Computed values

compound	theory	shortest nearest-neighbour distance across the interface [Å]	interface dipole potential step ΔV [eV]
Fm-3m CoSi2(110) on Pnma Ca2GeO4(010)	r2SCAN+rVV10	1.79	2.44